[DFT-PBE] MoS2, sheet: CBM depth below vacuum = 4.27 eV